{"compound": "the Σ3 (55-7)/(-1-13)[1-10] asymmetric tilt grain boundary in fcc Ag", "method": "r2SCAN + Landauer transport", "remark": "this method missed its lab check; may depend on the cell's size", "resistance-area product [fΩ m²]": 0.0986, "⟨R⟩ for electrons impinging from the (55-7) grain [%]": 7.54, "⟨R⟩ for electrons impinging from the (-1-13) grain [%]": 8.23, "G/A (Landauer) [×10¹⁵ S/m²]": 0.7999}
{"compound": "Pd3Si-terminated Fe2P-type Pd2Si(0001) / 7 atomic planes of Ta-terminated rock-salt TaN(111) / Pd3Si-terminated Fe2P-type Pd2Si(0001) junction", "system": "bottom-to-top order, 1:4:1 commensurate interface supercell (surface cells per layer), max. strain 2.7%, layer-to-layer twist of close-packed rows 9°, then 9°, top and bottom electrodes aligned", "method": "r2SCAN + Landauer transport", "remark": "this method missed its lab check on sharp joins of pure metals; an idealized interface; a layer is distorted or partly rebuilt; may not be converged; a lower structure may exist", "resistance-area product [fΩ m²]": 5.06, "mean electron reflection probability [%]": 71.0, "G/A (Landauer) [×10¹⁵ S/m²]": 0.1404}
{"compound": "(11-25) boundary between twin-related grains of WC-type TaN", "method": "LAK + Landauer transport", "remark": "the same calculation in r2SCAN missed its lab check on pure metals' clean boundaries; sensitive to the cell, as the crystal has few channels", "resistance-area product [fΩ m²]": 447, "mean electron reflection probability [%]": 89.8, "G/A (Landauer) [×10¹⁵ S/m²]": 0.002008}
{"compound": "the L10 TiAl(101) / 7 atomic planes of N-terminated rock-salt TiN(111) / L10 TiAl(101) junction", "system": "listed from the bottom up, matched at 2:4:2 surface cells, strained by up to 4%, close-packed rows parallel, the two leads aligned", "method": "LDA + Landauer transport", "remark": "the same calculation in r2SCAN missed its lab check on sharp joins of pure metals; an idealized interface; its magnetic state is unsure", "resistance-area product [fΩ m²]": 2.07, "mean electron reflection probability [%]": 64.4, "G/A (Landauer) [×10¹⁵ S/m²]": 0.3115}